- Si(001)-(2×1):Cl, neutral Ge atom on Si's site, 2.36 nm² cell: r²SCAN+rVV10 mean bond distance from Ge in the top atomic layer to neighbouring host atoms 2.42 Å, average Ge–host bond length for Ge in the second atomic layer 2.40 Å, mean length of the Ge atom's bonds to the host (in the third atomic layer (between the dimer rows)) 2.41 Å, mean length of the Ge atom's bonds to the host (in the third atomic layer (under a dimer row)) 2.38 Å, mean length of the Ge atom's bonds to the host (in the fourth atomic layer (between the dimer rows)) 2.41 Å, mean length of the Ge atom's bonds to the host (in the fourth atomic layer (under a dimer row)) 2.37 Å
- H-covered 4H-SiC(0001), neutral Ge atom on Si's site, 0.98 nm² cell: r²SCAN+rVV10 mean bond distance from Ge in the top atomic layer to neighbouring host atoms 1.96 Å, mean Ge–host bond length d_avg at a site in the third atomic layer 1.96 Å, mean length of the Ge atom's bonds to the host (in the fifth atomic layer) 1.95 Å
- clean (112̄0)-oriented InN surface, reaction Ge (adatom) + In (top layer) → Ge (top layer) + In (adatom) (incorporation of an adatom), 1.40 nm² cell: r²SCAN+rVV10 mean length of the bonds between the germanium adatom and neighbouring substrate atoms 2.54 Å, mean Ge-host bond distance (Ge in the surface layer) 1.79 Å
- clean (112̄0)-oriented GaN surface, reaction Ge (adatom) + Ga (top layer) → Ge (top layer) + Ga (adatom) (incorporation of an adatom), 1.14 nm² cell: r²SCAN+rVV10 mean length of the bonds between the germanium adatom and neighbouring substrate atoms 2.43 Å, mean Ge-host bond distance (Ge in the surface layer) 2.10 Å
- clean P-terminated Si(001)-(2×1), neutral Ge atom on Si's site, 2.36 nm² cell: r²SCAN+rVV10 average Ge–host bond length for Ge in the second atomic layer 2.43 Å, mean length of the Ge atom's bonds to the host (in the third atomic layer (between the dimer rows)) 2.44 Å, mean length of the Ge atom's bonds to the host (in the third atomic layer (under a dimer row)) 2.34 Å, mean length of the Ge atom's bonds to the host (in the fourth atomic layer (between the dimer rows)) 2.42 Å, mean length of the Ge atom's bonds to the host (in the fourth atomic layer (under a dimer row)) 2.35 Å, average Ge–host bond length for Ge in the sixth atomic layer 2.39 Å